Simulation summary

1. Al2CuMg [Cmcm]: RPBE + Boltzmann transport (remark: the same calculation in r2SCAN missed its lab check) a-axis phonon-limited resistivity at 295 K 5.93 μΩ cm, ρph along the b axis at 295 K 9.12 μΩ cm, ρph along the c axis at 295 K 5.50 μΩ cm, average electrical resistivity over crystal directions at 295 K, phonon scattering only 6.52 μΩ cm
2. GeSi3 [P-4m2], copper substituting for silicon (Cu_{Si}), at the 2g position of the ordered alloy, a site surrounded by 2 Si and 2 Ge atoms at 2.38 Å on average: G₀W₀@r²SCAN + r²SCAN relaxation energies (remark: less sure for a partly filled d or f shell; a charge may not be stable; not converged with the cell's size; not checked against measurements) E(-/2-) - E_VBM 0.92 eV
3. non-crystalline InGaZnO4 formed by cooling at 3 kelvin per picosecond, Zn atom (bonded to 4 O; to 5 O without the defect; 2.53 Å from the defect) at an O vacancy holding two H (charge +2; as one H on metal and a hydroxyl; the missing O was bonded to 1 In, 1 Ga and 1 Zn; nearest metals In at 2.0 Å, Ga at 2.0 Å, Zn at 2.5 Å, Zn at 2.9 Å and Ga at 2.9 Å): LAK on r²SCAN geometries (remark: such values missed their lab check; a learned potential made the glass) ⁶⁷Zn NMR quadrupolar coupling parameter C_Q 17.2 MHz
4. zinc-blende InP [F-43m], interstitial In, charge +2, spin 1/2, about Td symmetry, nucleus: P with 5 In at 2.62 to 2.69 Å, 2.62 Å from the atom with the most spin, mean of 4 alike: DD-PBE0 on HSE06 geometries (remark: the isotropic part lacks core polarization) isotropic component of the phosphorus-31 hyperfine tensor 157 MHz, ³¹P anisotropic hyperfine coupling constant b (A∥ = a + 2b) 10.1 MHz